Simulation summary

At the r²SCAN with semicore states level, a Zn atom (bonded to 4 O at 1.91 to 1.99 Å) in underdense amorphous InGaZnO4 of density 4.75 g/cm³ (defect-free, quenched sample 3) (remark: such values missed their lab check; a learned potential made the glass; the sign means little, as η is near 1) shows a quadrupole coupling C_Q of ⁶⁷Zn of 22.9 MHz.